Computed values

[HISS] Ga replacing As near the interface between an Al₂O₃ overlayer and cation-terminated In₀.₅Ga₀.₅As(001), site 2.6 Å inside In₀.₅Ga₀.₅As from interface 1, where the upper (001) face of In₀.₅Ga₀.₅As, terminated by cations, meets Al₂O₃, with 2 Ga and 2 In nearest neighbours (remark: one site in one model; a metastable level in HSE06; includes a wider rearrangement of the stack; not converged with the cell's size; its depth differs with its charge; the same calculation in HSE06 missed its lab check): transition level above valence band of In0.5Ga0.5As (+2/+1) = 0.78 eV
[TASK] H interstitial near the interface of pseudomorphic In₀.₅Ga₀.₅As with InP(001), 3.1 Å into In₀.₅Ga₀.₅As from interface 1, bonded to 1 As in charge state +1 and to 1 Ga in charge state -1 (remark: one site in one model; a metastable level in HSE06; the same calculation in HSE06 missed its lab check): transition level above valence band of In0.5Ga0.5As (0/-1) = 0.27 eV